Calculated properties

[DD-PBE0 on HSE06 geometries] m-ZrO2, F_O–N_O pair, charge +1, spin 1/2, on the O site with 3 Zr at a mean 2.09 Å and the O site with 3 Zr at a mean 2.09 Å, about C1 symmetry, nucleus: Zr with 5 O at 2.04 to 2.23 Å, 1 F at 2.20 Å and 1 N at 2.20 Å, 2.2 Å from the atom with the most spin (remark: this charge is never the stable one; the isotropic part lacks core polarization): b(⁹¹Zr) (axial hf coupling, A∥ = a + 2b) = 0.53 MHz